Calculated properties

| Formula | Space group | Theory | C11 [GPa] | C12 [GPa] | C44 [GPa] |
|---|---|---|---|---|---|
| quadruple perovskite Fe4Cu3CaO12 | Im-3 | r2SCAN+U | 334 | 133 | 93.0 |